DFT results

wurtzite AlN in P63mc, Gd on Al's site, neutral by HSE06 hybrid DFT → on-site force constant of Gd along the softest direction 21.1 eV/Å², on-site force constant of Gd along the intermediate principal axis 25.5 eV/Å², on-site force constant of Gd along the stiffest direction 25.5 eV/Å²